the Σ5 (430)/(100)[001] asymmetric tilt grain boundary in diamond-cubic Si by r2SCAN meta-GGA (remark: from thin grains and few k-points, so it can be tenths of an eV off) → highest occupied level vs. bulk VBM -0.08 eV, lowest empty level relative to the bulk CBM 0.07 eV
Σ3 (111)[1-10] symmetric tilt grain boundary in diamond-cubic Ge by r2SCAN meta-GGA (remark: from thin grains and few k-points, so it can be tenths of an eV off) → highest occupied level vs. bulk VBM 0.04 eV, lowest empty level relative to the bulk CBM 0.02 eV
rutile SnO2 (331)[1-10] symmetric tilt grain boundary by GGA-PBEsol (remark: from thin grains and few k-points, so it can be tenths of an eV off; the two grains' band edges are offset, which narrows the gap; a lower structure may exist) → highest occupied level vs. bulk VBM 0.18 eV, lowest empty level relative to the bulk CBM 0.04 eV
the Σ59 (7-13)[11-2] symmetric tilt grain boundary in rock-salt MgO by GGA-PBEsol (remark: from thin grains and few k-points, so it can be tenths of an eV off; the two grains' band edges are offset, which narrows the gap) → highest occupied level vs. bulk VBM 0.07 eV, lowest empty level relative to the bulk CBM -1.13 eV
(-112) twin boundary in monoclinic ZrO2 by GGA-PBEsol (remark: from thin grains and few k-points, so it can be tenths of an eV off; the two grains' band edges are offset, which narrows the gap; a lower structure may exist; may depend on the cell's size) → highest occupied level vs. bulk VBM 0.08 eV, lowest empty level relative to the bulk CBM 0.07 eV
the (-211) twin boundary in monoclinic HfO2 by r2SCAN meta-GGA (remark: from thin grains and few k-points, so it can be tenths of an eV off; the two grains' band edges are offset, which narrows the gap) → highest occupied level vs. bulk VBM 0.18 eV, lowest empty level relative to the bulk CBM 0.15 eV
Σ5 (001) twist grain boundary in diamond-cubic C by r2SCAN meta-GGA (remark: from thin grains and few k-points, so it can be tenths of an eV off) → highest occupied level vs. bulk VBM -0.40 eV, lowest empty level relative to the bulk CBM -0.58 eV